DFT results

formula	case	theory	result
the product complex of the gas-phase protolysis Ni(EtCp)2 + HCl → Ni(EtCp)Cl + EtCpH	triplet; EtCpH: 1-ethylcyclopentadiene	ωB97X-D3(BJ)	Ni-C bond length (bond that breaks during the reaction) 2.45 angstrom; Ni-C Mayer bond order (bond broken by the reaction) 0.44; H-Cl bond length (bond that breaks during the reaction) 4.96 angstrom; H-Cl Mayer bond order (bond broken by the reaction) 0.00; separation of the nickel and chlorine atoms between which the reaction forms a bond 2.19 angstrom; Ni–Cl Mayer BO (bond made in the reaction) 0.85
transition state of the gas-phase protolysis Ni(CH2CHCH2)Cp + H2O2 → Ni(OOH)Cp + CH3CHCH2	singlet reaction channel	ωB97X-D3(BJ)	breaking nickel–carbon bond distance 2.02 angstrom; breaking-bond Ni-C MBO 0.98; breaking hydrogen–oxygen bond distance 1.21 angstrom; breaking-bond H-O MBO 0.43; Ni-O distance (forming bond) 1.89 angstrom; forming-bond Ni-O Mayer BO 0.55